DFT results

| formula | case | theory | nearest-neighbor S-Al distance (shortest) [angstrom] | nearest-neighbor S-Sc distance (shortest) [angstrom] | Bader charge q_B of the S impurity [e] | Δδ_n (normal expansion, relative to clean GB) [angstrom] |
|---|---|---|---|---|---|---|
| S substituting for Sc at the Σ11 (113)[1-10] symmetric tilt grain boundary in L12 Al3Sc | boundary loaded with 0.9 solute atoms per nm² | r2SCAN | 2.32 | 2.44 | -1.81 | 0.00 |